compound, system, theory, remark, "lower bound on log10 of the ratio of uptake rates, Cu(111) to HfO2, at 250 °C", "lower bound on log10 of the ratio of uptake rates, Cu(111) to HfO2, at 350 °C", "upper limit of the common logarithm of the uptake rate on Cu(111) divided by that on HfO2, 250 °C", "upper limit of the common logarithm of the uptake rate on Cu(111) divided by that on HfO2, 350 °C"
bare Cu(111) versus amorphous HfO2 with 6.7 OH per nm², "initial uptake of dicarbonyl(cyclopentadienyl)cobalt with no inhibitor, precursor at 10 Pa", transition-state theory on r2SCAN+rVV10 (no better than guessing on published processes), "this method missed its lab check on sticking probabilities; first steps on ideal surfaces, not a film's selectivity; one patch of a glass that a learned potential made; the limits are for a further step that takes 1 s or no time; this approach missed its lab check on selectivity; uptake on Cu(111) may be too high; uptake on HfO2 is rough", 8.3, 7.0, 10.9, 9.9